Simulation summary

crystal, symmetry, case, functional, volume [Å^3/atom]
MgCdS2, P-4m2, -, MS0, 24.1
Y2Pt2Co, "Immm, no. 71", at 15 GPa, GGA-PBEsol, 17.5